- CdI2-type germanium diiodide, biaxial ε_∥ = +0.75%, (0001) plane: rVV10 (remark: without LO-TO splitting) highest Γ-point phonon frequency 159 1/cm
- As1 Ca1 Cl1 Mg1 [R-3m]: PBEsol+D3(BJ) (remark: doubtful: it relaxed to a cell whose proportions differ from the given one's by over 8%; without LO-TO splitting) highest Γ-point phonon frequency 299 1/cm